Computed values

Task: estimate the RPBE result for N at the Σ5 (001) twist GB in bcc Mo (area per solute atom of 0.99 nm²) (remark: the same calculation in r2SCAN missed its lab check).
Answer: minimum segregation energy over all sites, relative to an interstitial site in bulk Mo (negative if bound) -2.43 eV